Q: What does r2SCAN give for VRh4Ga3 (No. 123)?
A: The largest sphere-integrated spin magnetisation is 1.80 μ_B.

Q: What does r2SCAN+U+rVV10 give for TiCl3 (No. 15)?
A: The largest sphere-integrated spin magnetisation is 0.82 μ_B.

Q: What does r2SCAN give for Sc2V2Ge2N (No. 139)?
A: The largest sphere-integrated spin magnetisation is 1.28 μ_B and the stabilization energy of the best altermagnetic state over the best competing magnetic state is -37 meV per magnetic atom.

Q: What does r2SCAN+U give for CaCu3Ga2Ta2O12 (No. 201)?
A: The largest sphere-integrated spin magnetisation is 0.70 μ_B.

Q: What does r2SCAN give for Li3CeBi2 (No. 164)?
A: The largest sphere-integrated spin magnetisation is 1.08 μ_B.

Task: estimate the r2SCAN+U result for NiTiWO6 (P-31c).
Answer: largest sphere-integrated spin magnetisation 1.74 μ_B, mean spin splitting ⟨ΔEs⟩ of the filled bands (topmost 1 eV) 0.014 eV, average spin splitting in the lowest 1 eV of unoccupied states 0.011 eV and stabilization energy of the best altermagnetic state over the best competing magnetic state 1.1 meV per magnetic atom

Task: estimate the r2SCAN result for CoPd2Ag (No. 123).
Answer: largest sphere-integrated spin magnetisation 2.30 μ_B

Task: estimate the r2SCAN result for Sr2CdIrO6 (No. 14).
Answer: largest sphere-integrated spin magnetisation 1.17 μ_B and stabilization energy of the best altermagnetic state over the best competing magnetic state -1.6 meV per magnetic atom

Q: What does r2SCAN give for LaYFe2Si2 (No. 99)?
A: The largest sphere-integrated spin magnetisation is 2.34 μ_B and the stabilization energy of the best altermagnetic state over the best competing magnetic state is -72 meV per magnetic atom.

Task: estimate the r2SCAN+U+rVV10 result for Co5MnO12 (No. 12).
Answer: largest sphere-integrated spin magnetisation 2.62 μ_B

Task: estimate the r2SCAN result for CrPd6Al (Cmmm).
Answer: largest sphere-integrated spin magnetisation 3.25 μ_B

Task: estimate the r2SCAN+rVV10 result for CsTlTcCl6 (No. 163).
Answer: largest sphere-integrated spin magnetisation 2.04 μ_B

Task: estimate the r2SCAN+U result for TiMoF6 (C2/m).
Answer: largest sphere-integrated spin magnetisation 1.73 μ_B

Q: What does r2SCAN give for LaCrSi (No. 62)?
A: The largest sphere-integrated spin magnetisation is 3.51 μ_B and the stabilization energy of the best altermagnetic state over the best competing magnetic state is -208 meV per magnetic atom.

Task: estimate the r2SCAN result for Sc6AgAl3 (No. 11).
Answer: largest sphere-integrated spin magnetisation 0.30 μ_B

Task: estimate the r2SCAN result for AgMnOSe (No. 129).
Answer: largest sphere-integrated spin magnetisation 3.69 μ_B